Crystal & Space group & Theory & Bulk elastic modulus [GPa] \\
\hline
SrPtCuZn & R3m, rhombohedral & PET-OMAD-S (machine-learned potential) & 63 \\